{"compound": "(101)-oriented alpha-cristobalite SiO₂ with a silanol number of 4.9 OH/nm2 (all single silanols)", "system": "reaction O-SiH2(NEt2)* + H2O → O-SiH(NEt2)(OH)* + H2 (co-reactant's ligand exchange; following O-H* + SiH2(NEt2)2 → O-SiH2(NEt2)* + HNEt2; the grafted Si is bonded to one O of the surface), 1.63 nm² cell", "method": "r2SCAN+rVV10", "remark": "not checked against measurements", "energy change on reactant adsorption (adsorbed minus separated) [eV]": -0.75, "final-state energy with the by-product desorbed, referenced to the isolated reactants [eV]": -1.13, "ΔE_rxn (separated reactants → separated products, best site found) [eV]": -1.27, "E(adsorbed products before desorption) − E(separated reactants) [eV]": -0.72}